Crystal & Method & Remark & Result & lab value \\
\hline
interface between ZrNi₂Ga and CdSe (101̄0) & r2SCAN with HSE06 band edges & this method failed its lab check & electron barrier -0.02 eV; hole barrier 1.44 eV & - \\
LaYO₃ (110) (Pnma) on MgMoN₂ (101̄0) (P6₃/mmc) & r2SCAN+rVV10 with HSE06 band edges & - & valence offset (film less substrate) -3.87 eV; conduction offset (film less substrate) 1.21 eV & - \\
Co (0001)/BN (110) (zinc blende structure) & r2SCAN+rVV10 & this method failed its lab check & work of separation 1.91 J/m²; work of adhesion (at most twice the metal's surface energy) 1.91 J/m²; contact angle 105 degrees & Co on BN (cubic): work of adhesion 0.178 J/m² (polycrystal, liquid metal, high pressure high temperature contact, from solidified droplets, wetting angle) \\
AgAlSe₂ (103) (I4̄2d) on CuAlTe₂ (103) (I4̄2d), fit 3 & DFT-HSE06 & not checked against measurements & valence offset (film less substrate) -1.03 eV; conduction offset (film less substrate) -0.83 eV & - \\
interface between TaSi₂ and Si (110), with segregated Mo & DFT-r2SCAN & - & interface energy 1.23 J/m² & - \\
Pb (111)/SiO₂ (0001) (quartz structure) & r2SCAN+rVV10 & this method failed a lab check: a work of adhesion's change between two substrates & work of separation 0.22 J/m²; work of adhesion (at most twice the metal's surface energy) 0.22 J/m²; contact angle 121 degrees & Pb on SiO2: work of adhesion 0.203 J/m² (1000 K, liquid metal, in He, sessile drop) \\
interface between Cr₃Si and Si (111), with segregated Zn & DFT-r2SCAN & - & interface energy 1.48 J/m² & - \\
Pnma Sb2S3(101) on Pnma YCuS2(100) & r2SCAN+rVV10 with HSE06 band edges & - & valence offset (film less substrate) 0.04 eV; conduction offset (film less substrate) -0.83 eV & - \\
Pm-3m TmAu(110) on Pnma Sr3GeO(100) & r2SCAN+rVV10 & - & shortest distance across 3.02 Å; interface dipole 1.47 eV & - \\
Li₂Te (111) (Fm3̄m) on ThCu₂P₂ (0001) (P3̄m1) & r2SCAN+rVV10 with HSE06 band edges & - & valence offset (film less substrate) -0.81 eV; conduction offset (film less substrate) 1.76 eV & - \\
V3Sb on Ga2AsSb(001) & r2SCAN with HSE06 band edges & this method failed its lab check & electron barrier 0.19 eV; hole barrier 0.22 eV & - \\
PbHfO3/LaScO3 on BaHf0.75Ti0.25O3(001) & a dielectric-dependent hybrid+SOC & - & hole barrier from the first layer into the second 0.739 eV; calculated first layer's gap 3.322 eV; calculated second layer's gap 6.042 eV & - \\
HgCdTe₂ (001) (P4̄m2) [zincblende (100)] on top of La₂O₃ (0001) (P3̄m1) & r2SCAN+rVV10 & - & work of separation 0.37 J/m²; shortest distance across 2.47 Å; interface dipole 0.52 eV & - \\
crystalline VWN₂ electrode on amorphous Al₂O₃, interfacial oxygen 2 nm⁻² & DFT-r2SCAN & a learned potential made the glass; this method failed its lab check & effective work function 4.347 eV & - \\
interface of In₀.₁₂₅Al₀.₁₂₅Ga₀.₇₅N with GaN, strained to GaN (0001) & HSE06+SOC & - & electron barrier from the first layer into the second 0.197 eV; calculated first layer's gap 2.932 eV; calculated second layer's gap 3.223 eV & - \\
interface between RhSn₂ and Si (001) & DFT-r2SCAN & - & interface energy 0.71 J/m² & - \\
BaF₂ (110) (Fm3̄m) on top of ML HfS₂ & r2SCAN+rVV10 & this method missed its lab check & static permittivity of the film along the normal 7.40 & - \\
CoS₂ (100) (Pa3̄) contact on InGa₃N₄ (010) (Cm) [wurtzite (11-20)] & r2SCAN+rVV10 with HSE06 band edges & this method failed a lab check: a barrier's change between two metals on one substrate & electron barrier 0.51 eV; hole barrier 1.68 eV & - \\
crystalline HfZrN₂ electrode on amorphous HfO₂, interfacial oxygen 7 nm⁻² & DFT-r2SCAN & a learned potential made the glass & work function of the parted electrode 5.329 eV & - \\
Ge₂ON₂ (100) (Cmc2₁) on Au₂O₃ (010) (Fdd2) & r2SCAN+rVV10 with HSE06 band edges & - & valence offset (film less substrate) -0.55 eV; conduction offset (film less substrate) 1.41 eV & - \\
Pm-3m HoHg(100) on P4/nmm WO3(001) & r2SCAN+rVV10 & - & shortest distance across 2.19 Å; interface dipole -2.55 eV & - \\
Ti2AlN on GaN(0001) & DFT-r2SCAN & - & interface energy -1.45 J/m² & - \\
crystalline HfNb electrode on amorphous HfO₂ & DFT-r2SCAN & a learned potential made the glass; this method failed its lab check & effective work function 3.718 eV & - \\
NbGe₂ (0001) (P6₂22) on top of Sn (110) (I4₁/amd) & r2SCAN+rVV10 & - & work of separation 1.89 J/m²; shortest distance across 2.72 Å; contact potential -0.39 eV & - \\
Nb₃Sn (111) (Pm3̄n) on top of Pt₂Si₃ (0001) (P6₃/mmc) & r2SCAN+rVV10 & - & work of separation 4.01 J/m²; shortest distance across 2.69 Å; contact potential -0.66 eV & - \\
amorphous B₀.₇Sc₀.₃O₀.₉₁N₀.₃₉–GaN interface & r2SCAN with hybrid band edges & a learned potential made the glass & hole barrier 0.135 eV & - \\
TiAl (101) (P4/mmm) on top of ZrO₂ (111) (Fm3̄m) & r2SCAN+rVV10 & - & shortest distance across 1.86 Å; interface dipole 0.80 eV & - \\
CoS₂ (100) (Pa3̄) on top of Cs₂S₃ (010) (Cmc2₁) & r2SCAN+rVV10 & - & shortest distance across 3.50 Å; interface dipole 2.25 eV & - \\
interface between CoAl and c-BN (110) & DFT-r2SCAN & - & interface energy 3.71 J/m² & - \\
Pt₂Si (101) (I4/mmm) on top of Bi (0001) (R3̄m) & r2SCAN+rVV10 & - & work of separation 1.34 J/m²; shortest distance across 2.71 Å; contact potential 0.70 eV & - \\
Mo₂N (001) (I4₁/amd) on top of Ba₃Nb₂O₈ (0001) (R3̄m) & r2SCAN+rVV10 & this method failed a lab check: work of separation & work of separation 0.86 J/m² & - \\
interface of SrSnO₃ with PbSnO₃, strained to PbSnO₃ (001) & a dielectric-dependent hybrid+SOC & - & hole barrier from the first layer into the second -1.197 eV; calculated first layer's gap 4.177 eV; calculated second layer's gap 3.003 eV & - \\